{"compound": "Cd4BH4I7(01-11) surface", "space_group": "#156", "method": "r2SCAN+rVV10", "surface energy per unit area [J/m2]": 0.22}
{"compound": "Ni3Na2O7", "space_group": "#2", "method": "r2SCAN+U", "elastic shear modulus [GPa]": 38, "modulus of elasticity [GPa]": 101}
{"compound": "chromium tantalate", "space_group": "#113", "method": "r2SCAN", "largest site-resolved magnetic moment [μB]": 2.42, "saturation magnetization [T]": 0.00, "energy of the lowest non-ferromagnetic order relative to the ferromagnetic state [meV per magnetic atom]": -2}
{"compound": "LaSiC6", "space_group": "#10", "method": "r2SCAN+D4", "volume per atom [Å³ per atom]": 12.2}